compound & symmetry & case & theory & remark & principal ¹⁷O hyperfine value (smallest in size) [MHz] & principal ¹⁷O hyperfine value (middle in size) [MHz] & principal ¹⁷O hyperfine value (largest in size) [MHz] & core-polarization part of the isotropic ¹⁷O hyperfine coupling [MHz] \\
\hline
baddeleyite (zirconium(IV) oxide) & - & Ge–Al complex (Ge$_{\mathrm{Zr}}$–Al$_{\mathrm{Zr}}$), charge 0, spin 1/2, about C1 symmetry, nucleus: O with 4 Zr at 2.13 to 2.29 Å, 2.83 Å from the atom with the most spin & HSE06 & a lower, rearranged state exists & -0.65 & -0.71 & -9.18 & 2.05 \\
hexagonal lanthanum sesquioxide & P-3m1, #164 & H–Y complex (H$_{\mathrm{i}}$–Y$_{\mathrm{La}}$), charge 0, spin 1/2, about Cs symmetry, nucleus: O with 4 La at 2.35 to 2.43 Å and 1 H at 2.48 Å, 2.48 Å from the atom with the most spin & HSE06 & this charge is never the stable one & -1.82 & -1.89 & -29.3 & 7.81 \\
alpha-Al2O3 & R-3c & Ta on Al's site, charge -1, spin 3/2, about C3 symmetry, nucleus: O with 3 Al at 1.81 to 1.99 Å and 1 Ta at 2.16 Å, 2.16 Å from the atom with the most spin, mean of 3 alike & HSE06 & - & 1.49 & -2.45 & -3.66 & 1.13 \\
HfZrO$_4$ (hafnium zirconate) & Pc, #7 & Ta–C complex (Ta$_{\mathrm{Hf}}$–C$_{\mathrm{O}}$), polar orthorhombic phase, Hf and Zr in alternate (001) planes, charge 0, spin 1/2, on the O site with 2 Hf and 1 Zr at a mean 2.11 Å, about C1 symmetry, nucleus: O with 2 Zr at 2.03 to 2.15 Å and 1 Hf at 2.12 Å, 2.91 Å from the atom with the most spin & HSE06 & this charge is never the stable one & -6.04 & -6.05 & -15.6 & 2.42 \\